Q: What does r2SCAN give for ZrGe2 (Cmcm)?
A: The density ρ is 7.17 g cm⁻³, the energy relative to the most stable decomposition products is -45 meV per atom, the cohesive energy per atom is 5.10 eV atom⁻¹ and the density of states at the Fermi energy is 0.26 per eV per atom.

Task: estimate the r2SCAN result for SnGd2(11-20) (P6_3/mmc, no. 194).
Answer: specific surface energy 0.92 J m⁻²

Q: What does HSE06 give for Al2InAs3 (Cc, no. 9)?
A: The calculated energy gap is 1.98 eV.

Q: What does r2SCAN give for Ga2Pd3Ba(11-21) (P6/mmm, no. 191)?
A: The specific surface energy is 1.01 J m⁻².

Q: What does r2SCAN+U+rVV10 give for MoZrO4(111) (I4_1/amd, no. 141)?
A: The specific surface energy is 1.56 J m⁻².

Q: What does r2SCAN give for the (010) surface of UFe2Al10 (Cmcm)?
A: The vacuum work function is 4.46 eV.

Task: estimate the RPA, on RPBE's structures result for TiHf5N5(001) (C2/m, no. 12).
Answer: RPA adsorption energy of CO -2.41 eV

Task: estimate the PBEsol result for Ti2SiC (P6_3/mmc, no. 194).
Answer: total magnetic moment per atom 0.00 μB/atom

Q: What does r2SCAN give for ZnBeO2 (I-42d)?
A: The density ρ is 4.93 g cm⁻³, the energy relative to the most stable decomposition products is 43 meV per atom and the cohesive energy per atom is 5.00 eV atom⁻¹.

Task: estimate the r2SCAN result for GaZn2AgS4 (I-42m, no. 121).
Answer: density ρ 4.42 g cm⁻³, energy relative to the most stable decomposition products 10 meV per atom and cohesive energy per atom 3.36 eV atom⁻¹

Task: estimate the r2SCAN result for Zr2BN (I4_1/amd, no. 141).
Answer: density ρ 6.48 g cm⁻³, energy relative to the most stable decomposition products 83 meV per atom, cohesive energy per atom 6.92 eV atom⁻¹ and density of states at the Fermi energy 0.24 per eV per atom

Q: What does r2SCAN give for the (331) surface of In4AsP3 (P-43m) (remark: may be polar)?
A: The specific surface energy is 0.85 J m⁻².

Task: estimate the r2SCAN result for Nb5Pd (Cmmm).
Answer: density ρ 9.07 g cm⁻³, energy relative to the most stable decomposition products 35 meV per atom, cohesive energy per atom 6.14 eV atom⁻¹ and density of states at the Fermi energy 0.79 per eV per atom

Q: What does r2SCAN+rVV10 give for a neutral Ge monovacancy (VGe) in TiGeTe4 (Cmc2_1, no. 36) (Ge-rich)?
A: The formation enthalpy is 1.06 eV.

Task: estimate the r2SCAN result for Fe7Ni5 (Cmmm).
Answer: maximum atomic magnetic moment μ_max 3.02 μB, magnetisation μ_0M 2.04 T, Fermi-level spin polarization magnitude 59 % and energy by which FM order is favored over the best competing order 45 meV per magnetic atom

Task: estimate the r2SCAN+rVV10 result for monazite-type VLaO4(001).
Answer: electron affinity χ from a semilocal functional 3.87 eV and ionisation potential from a semi-local functional 7.80 eV

Task: estimate the r2SCAN result for Be4MoHf (F-43m, no. 216).
Answer: shear modulus of elasticity 106 GPa and elastic modulus 260 GPa

Q: What does r2SCAN+rVV10 give for a neutral Cu monovacancy (VCu) in Al2CuLiTe4 (I-4, no. 82) (Cu-rich)?
A: The formation enthalpy is 0.56 eV.

Task: estimate the RPBE result for Ir2Ge3 (R-3c, no. 167).
Answer: RPBE ΔE_ads(*H) -0.24 eV and adsorption energy of OH calculated with the RPBE functional -0.39 eV

Task: estimate the r2SCAN result for Sn15ZnFe48 (Fmm2, no. 42).
Answer: calculated energy gap 0.00 eV

Task: estimate the r2SCAN result for zinc-blende GeSi (F-43m, no. 216).
Answer: total magnetic moment per atom 0.00 μB/atom

Task: estimate the HSE06 result for Rh15CoNi8O32 (P-1, no. 2).
Answer: calculated energy gap 2.55 eV

Task: estimate the r2SCAN result for Fe2VB4 (Immm, no. 71).
Answer: maximum atomic magnetic moment μ_max 2.15 μB, magnetisation μ_0M 0.00 T, Fermi-level spin polarization magnitude 0.00 % and energy by which FM order is favored over the best competing order -21 meV per magnetic atom

Q: What does a hydrogen-like model (on r2SCAN's band mass) give for interstitial Cl in GaAlSbAs (R3m) (remark: a hydrogen-like estimate)?
A: The donor ionization energy is 0.01 eV and the distance of the deepest charge transition level from the closer band edge is 0.01 eV.